Calculated properties

Ga₂MgSe₄ (R3̄m, #166), at 600 K
functional: r²SCAN+rVV10
phonon thermal conductivity in the a direction inside one 100 nm grain: 4.2 W/mK
b-axis lattice thermal conductivity of a single 100 nm grain: 4.2 W/mK
intragrain lattice thermal conductivity along c for a grain size of 100 nm: 0.50 W/mK

Al₂MgO₄ spinel
functional: r²SCAN
lattice vibrational free energy at 50 K: 88 meV per atom
lattice vibrational free energy at 100 K: 88 meV per atom
lattice vibrational free energy at 200 K: 84 meV per atom
lattice vibrational free energy at 298 K: 76 meV per atom
lattice vibrational free energy at 600 K: 17 meV per atom
lattice vibrational free energy at 1000 K: -113 meV per atom

Bi₂O₆Te (P2₁/c, #14)
functional: r²SCAN
per cent change in a-axis length for a unit-cell volume change of 1 per cent: 0.18
percentage b-axis strain at 1% volumetric strain: 0.45
percent change in lattice parameter c per 1% change in volume: 0.42

ordered BaSe₀.₇₅S₀.₂₅ (R3̄m, #166), at 300 K
functional: r²SCAN+rVV10
frequency at 50% cumulative lattice thermal conductivity: 52 1/cm
frequency at 90% cumulative lattice thermal conductivity: 92 1/cm

CsAgBr2 (Cmcm)
functional: r²SCAN+rVV10
square root of the a-axis mean-square displacement of Cs at 298 K: 0.160 Å
r.m.s. amplitude of vibration of cesium parallel to the b axis at 298 K: 0.179 Å
r.m.s. amplitude of thermal vibration of Cs along the c-axis at T = 298 K: 0.182 Å
square root of the a-axis mean-square displacement of Ag at 298 K: 0.202 Å
r.m.s. amplitude of vibration of silver parallel to the b axis at 298 K: 0.165 Å
r.m.s. amplitude of thermal vibration of Ag along the c-axis at T = 298 K: 0.201 Å

Gd₅Mo₂O₁₂ (P1, #1)
functional: r²SCAN+U and HSE06
maximum squared thickness-shear coupling factor: 0.6 %
thin-film piezo coefficient e31f (max.): 0.36 C/m2
highest figure of merit for piezoelectric energy harvesting: 0.8 GPa

ordered TiGe₀.₅Si₁.₅ (C222₁, #20)
functional: r²SCAN
square root of the a-axis mean-square displacement of Ti at 298 K: 0.055 Å
r.m.s. amplitude of vibration of titanium parallel to the b axis at 298 K: 0.061 Å
r.m.s. amplitude of thermal vibration of Ti along the c-axis at T = 298 K: 0.055 Å
square root of the a-axis mean-square displacement of Ge at 298 K: 0.068 Å
r.m.s. amplitude of vibration of germanium parallel to the b axis at 298 K: 0.073 Å
r.m.s. amplitude of thermal vibration of Ge along the c-axis at T = 298 K: 0.064 Å

BCrF₆In (P1, #1)
functional: HSE06
high-frequency dielectric constant ε_∞: 2.42
RI: 1.55
birefringence: 0.161
normal-incidence reflectance below the band gap: 0.047
electronic polarizability: 11.3 Å³ per formula unit

Zn2GaPN4 (I-4), electrons
functional: HSE06 with spin–orbit coupling
thermopower S with 1e+18 carriers/cm³ at 600 K: -435 uV/K
thermopower S with 1e+19 carriers/cm³ at 600 K: -242 uV/K
thermopower S with 1e+20 carriers/cm³ at 600 K: -86 uV/K

paracostibite (CoSSb)
functional: r²SCAN
maximum polar-mode LO frequency ω_LO: 356 1/cm

AgCu₂PS₄ (Pmn2₁, #31)
functional: r²SCAN
hole Fröhlich mass: 0.80 m_e
Frohlich mass (electron): 0.26 m_e

Cu3TaTe3S (R3m)
functional: r²SCAN and r²SCAN+rVV10
remark: signs depend on the cell's orientation
electro-optic coefficient r22: -1.58 pm/V
electro-optic coefficient r33: 0.42 pm/V
electro-optic coefficient r51: -0.23 pm/V
electro-optic coefficient r13: 0.12 pm/V